Task: estimate the HSE06+D3(BJ) result for a substitutional P impurity at the Se site (site 2 of 4) in aluminum selenide Al₂Se₃ in R3, rhombohedral (1 in 24).
Answer: computed widest gap near the Fermi level 1.854 eV, computed gap between filled and empty levels 0.256 eV, net spin moment of the cell 1 μB and largest spin moment on one atom 0.089 μB
Experiment gives undoped Al2Se3 (α) a band gap of 3.1 eV.